Pb3SnS4 (space group P21/m), neutral S vacancy (next to 5 Pb and 1 Sn), 32-atom cell by DSH → calculated largest eigenvalue gap in the neighborhood of the Fermi level 0.622 eV, calculated E_LUMO − E_HOMO 0.622 eV
WPtAu (space group P4/nmm), (101) surface, 8.1 Å film by vdW-DF-cx (remark: doubtful: it includes the strain energy of another functional's geometry) → γ_surf 2.4 J m-2
Hf2Te3 (space group #148), Br_{Te}, 1 in 18 by HSE06 hybrid DFT (remark: doubtful: it includes the strain energy of another functional's geometry) → substitution energy E_sub 0.4 eV
MoV8 (space group #139), (101) surface plane, 11.3 Å film by r2SCAN+SOC (remark: doubtful: it includes the strain energy of another functional's geometry) → γ_surf 2.8 J m-2
cubic Al3Ti, Hg_{Al}, 1 in 24 by DFT (PBEsol) → substitution energy E_sub 0.3 eV
W2MoV8Hf (space group #156) by PET-OMat-S (machine-learned potential) → elastic Debye temperature θD 351.6 K
TaWMoP3 (space group R3), Cr substituting for W, 1 in 4 by MACE-MPA-0 (machine-learned potential) → substitution energy E_sub 0.0 eV
ordered ZrIn0.5Al0.5 (space group #123), (110) surface plane, 4.3 Å film by r2SCAN meta-GGA → workfunction 3.7 eV
Co3RhIr2 (space group #156), (11-20) surface plane, 6.6 Å film by HSE06 hybrid DFT → electronic DOS in a window of about ±0.2 eV centered on the Fermi energy 0.385 states/eV per atom, spin polarisation near the Fermi level 5.28 %, largest on-site spin moment 2.330 μB
In4Ag2PdLa (space group #166), neutral Va_{In} (4-fold site), 32-atom cell, from the pure elements by r2SCAN+D3(BJ)-ATM → formation energy E_f 1.0 eV
Pt4ScMgSi2 (space group #38), neutral Va_{Si} (9-fold site), 24-atom cell by HSE06 hybrid DFT → electronic DOS in a window of about ±0.4 eV centered on the Fermi energy 0.276 states/eV per atom
AlNiGd (space group #189), (10-10) surface plane, 5.9 Å film by HISS → electronic DOS in a window of about ±0.2 eV centered on the Fermi energy 0.496 states/eV per atom, spin polarisation near the Fermi level 20.48 %, largest on-site spin moment 7.174 μB
AlCu2Ti (space group #225), (110) surface plane, 4.2 Å film by r2SCAN+D3(BJ) → γ_surf 2.3 J m-2
HgPb2S3 (space group #12), (001) surface plane, 12.0 Å film by HSE06 hybrid DFT → electron affinity 3.3 eV
VCrCsCl6 (space group #149) by BEEF-vdW → largest on-site spin moment 3.101 μB
Nb2HfB4 (space group #71) by AM05 → electronic DOS in a window of about ±0.4 eV centered on the Fermi energy 0.179 states/eV per atom
Ti3MnRh2 (space group P4/mmm), W substituting for Ti (14-fold site), 1 in 12 by r2SCAN meta-GGA → unit cell dimension a 3.053 angstrom, lattice parameter c 9.098 angstrom, ⟨d⟩ from the doped site to its 14 NNs 2.807 angstrom, relative change in volume per atom 0.226 %
In3CuNi (space group #156), neutral Cu_{Ni}, 30-atom cell by r2SCAN meta-GGA → electronic DOS in a window of about ±0.4 eV centered on the Fermi energy 0.260 states/eV per atom
AlGa3P3As (space group #25), neutral Va_{As}, 32-atom cell, from the pure elements by DFT (PBEsol) → formation energy E_f 3.2 eV
CdLi2GeS4 (space group #42) by BLYP+D3 → average electron effective mass 0.25 m_0
MoTa2 (space group #12), (100) surface plane, 12.0 Å film by r2SCAN meta-GGA (remark: doubtful) → electronic DOS in a window of about ±0.2 eV centered on the Fermi energy 1.094 states/eV per atom
TaV2Ga (space group P4/mmm), Si substituting for Ga, 1 in 8 by optPBE-vdW → electronic DOS in a window of about ±0.4 eV centered on the Fermi energy 0.871 states/eV per atom
L12 SnPt3, Cu_{Sn}, 25% Cu by r2SCAN meta-GGA → electronic DOS in a window of about ±0.4 eV centered on the Fermi energy 0.661 states/eV per atom
AlIn3P2Sb2 (space group #6) by HSE06 hybrid DFT → calculated largest eigenvalue gap in the neighborhood of the Fermi level 0.571 eV, calculated E_LUMO − E_HOMO 0.571 eV
Ni2Pt5Co2Fe (space group #123), (110) surface plane, 5.7 Å film by HSE06 hybrid DFT (remark: doubtful: the cells may be in different spin or electronic states, so their differences needn't come from the stated change) → workfunction 4.8 eV
Pb2AlZr5 (space group #140), (101) surface plane, 12.3 Å film by HSE06 hybrid DFT (remark: doubtful: it includes the strain energy of another functional's geometry) → γ_surf 1.6 J m-2
Rh4Zr3Mg (space group #166), (11-20) surface plane, 4.6 Å film by HSE03 → workfunction 3.9 eV
In2ZnSiO6 (space group #148), Cd_{Zn}, 1 in 4 by MACE-MPA-0 (machine-learned potential) → substitution energy E_sub 1.0 eV
Sn2AuAgSc2S8 (space group #44) by TPSSh → calculated band-gap energy 0.7 eV
D022 VPd3 (space group I4/mmm), Sn substituting for Pd (site 2 of 2), 1 in 24 by DFT (PBEsol) → electronic DOS in a window of about ±0.4 eV centered on the Fermi energy 0.859 states/eV per atom, spin polarisation near the Fermi level 32.72 %, net spin magnetic moment per cell 5.759 μB, largest on-site spin moment 0.738 μB
TaTiC (space group #156), (11-20) surface plane, 4.6 Å film by r2SCAN meta-GGA → electronic DOS in a window of about ±0.2 eV centered on the Fermi energy 0.769 states/eV per atom
Nb2Mo (space group I4/mmm) by r2SCAN+rVV10 (remark: doubtful: it includes the strain energy of another functional's geometry) → formation energy -0.1 eV per atom